compound, symmetry, theory, result
Sc₃Hf₂Sb₃, No. 193, r2SCAN meta-GGA, interband ε2 (0.5 eV) 35; interband ε2 (0.75 eV) 29; interband ε2 (1 eV) 32; interband ε2 (1.25 eV) 29; interband ε2 (1.5 eV) 17; interband ε2 (2 eV) 12
La₄NiZn₃, No. 123, r2SCAN meta-GGA, interband ε2 (0.5 eV) 60; interband ε2 (0.75 eV) 56; interband ε2 (1 eV) 31; interband ε2 (1.25 eV) 22; interband ε2 (1.5 eV) 23; interband ε2 (2 eV) 20
V₂NiB₂, No. 127, r2SCAN meta-GGA, interband ε2 (3 eV) 20; interband ε2 (5 eV) 7.9
Sc₂ZrIr₃, No. 123, r2SCAN meta-GGA, interband ε2 (3 eV) 11; interband ε2 (5 eV) 16
Sr₃Pd₄Al₇, No. 12, r2SCAN meta-GGA, interband ε2 (3 eV) 8.6; interband ε2 (5 eV) 4.7
Ti6NiS2, P-62m, r2SCAN meta-GGA, interband ε2 (3 eV) 15; interband ε2 (5 eV) 6.7
BaMg₅In₂, No. 71, r2SCAN meta-GGA, interband ε2 (0.5 eV) 39; interband ε2 (0.75 eV) 30; interband ε2 (1 eV) 20; interband ε2 (1.25 eV) 21; interband ε2 (1.5 eV) 35; interband ε2 (2 eV) 25
RhZn₃, No. 221, r2SCAN meta-GGA, interband ε2 (0.5 eV) 39; interband ε2 (0.75 eV) 25; interband ε2 (1 eV) 25; interband ε2 (1.25 eV) 12; interband ε2 (1.5 eV) 8.3; interband ε2 (2 eV) 5.7
HfIn2, Cmmm, r2SCAN meta-GGA, interband ε2 (3 eV) 20; interband ε2 (5 eV) 10
Zr₂C, No. 164, r2SCAN meta-GGA, interband ε2 (3 eV) 14; interband ε2 (5 eV) 9.0
Pd₂PtBi₄, No. 166, r2SCAN meta-GGA, interband ε2 (0.5 eV) 106; interband ε2 (0.75 eV) 59; interband ε2 (1 eV) 36; interband ε2 (1.25 eV) 28; interband ε2 (1.5 eV) 22; interband ε2 (2 eV) 16
ScMgRu₄Ga₂, No. 123, r2SCAN meta-GGA, interband ε2 (0.5 eV) 112; interband ε2 (0.75 eV) 49; interband ε2 (1 eV) 25; interband ε2 (1.25 eV) 16; interband ε2 (1.5 eV) 10; interband ε2 (2 eV) 7.0